{"compound": "TiN(111), with a full layer of O in the places of the next N", "method": "RPBE ΔSCF on r²SCAN+rVV10 geometries", "remark": "its lab check passed, but had no case like this; an idealized termination; its calibration, in a metal, may not carry over", "bulk Ti 2p3/2 BE (interior line, vs. EF, calibrated to one measured peak) [eV]": 454.75}